Calculated properties

YRuGa$_2$ (space group P2$_1$/m, No. 11) by r2SCAN meta-GGA => plasma frequency 3.48 eV, rms Fermi velocity 4.17 ×10⁵ m/s, resistivity times mean free path 17.8 ×10⁻¹⁶ Ω m², lowest plasma frequency 3.01 eV, highest plasma frequency 4.18 eV, resistivity times mean free path along best axis 12.2 ×10⁻¹⁶ Ω m²